Crystal & Space group & System & Method & Result \\
\hline
NiAl & Pm-3m & random substitution of aluminum by niobium, 6.1 per 100 lattice sites, or 12% of the Al sites, begun with parallel moments & PBEsol & typical nearest-neighbour Nb–Nb separation 3.60 Å; typical interatomic distance from niobium to the closest aluminum atom 2.87 Å; typical interatomic distance from niobium to the closest nickel atom 2.53 Å; typical nearest-neighbour Al–Al separation 2.84 Å; typical interatomic distance from aluminum to the closest nickel atom 2.47 Å; typical nearest-neighbour Ni–Ni separation 2.82 Å \\
Al & Fm-3m & randomly placed Nb atoms on Al sites, 12.0 per 100 lattice sites & PBEsol & typical nearest-neighbour Nb–Nb separation 2.89 Å; typical interatomic distance from niobium to the closest aluminum atom 2.77 Å; typical nearest-neighbour Al–Al separation 2.78 Å \\